Simulation summary

aluminium sulphide (space group R$\bar{3}$c) by r2SCAN → κ$_L$ along the highest-κ direction at 300 K (r2SCAN, BTE) 12.79 W/m·K
F$_5$OV$_2$ (space group P1) by r2SCAN → ΔH$_f$ -3.18 eV/atom